DFT results

A (11-20)-oriented surface of ordered Cs0.5K0.5Br (space group R-3m) (9.9 Å film) was studied in HSE06, where its theoretical minimum direct energy gap equals 4.806 eV.
Ag substituting for Mg in Mg2Zn3O5 (space group Imm2) (1 in 6) was studied in r2SCAN, where its lattice constant a equals 3.261 Å, its unit cell dimension b equals 16.45 Å, its c equals 4.478 Å, its mean dopant–neighbour distance over the 4 closest atoms equals 2.204 Å and its relative variation of the volume per atom equals 1.739 %.